Calculated properties

Task: estimate the r²SCAN+rVV10 result for the band of the bend of OH bonded to two Hf (the 2nd highest in wavenumber of 3 such; one mode per cell) at the reacting site before the step O-H* + O-HfCl3* → (O)2HfCl2* + HCl (earlier: HfCl4 binds at O-H and loses Cl as HCl) on hydroxylated m-HfO$_2$($\bar{1}$11) (2.3 terminal OH and 2.3 μ-OH per nm²) (cell area 1.3 nm²) (remark: not checked against measurements).
Answer: surface-normal component of the infrared intensity per cell 18 km/mol